DFT results

formula & symmetry & case & theory & remark & surface energy [J/m²] \\
\hline
NbHfCN & P4/mmm & (110) facet, thickness t = 4.5 Å & PET-OMat-S (machine-learned potential) & - & 1.33 \\
In$_3$PAsSb & Imm2 & (100) facet, thickness t = 4.4 Å & r²SCAN & - & 0.45 \\
CrB-type WB & - & (001) facet, thickness t = 7.8 Å & PET-MAD-S 1.6 (machine-learned potential) & - & 3.58 \\
Au$_2$Ba & P6/mmm & (11-20) facet, thickness t = 7.2 Å & r²SCAN & doubtful: it includes the strain energy of another functional's geometry & 0.72 \\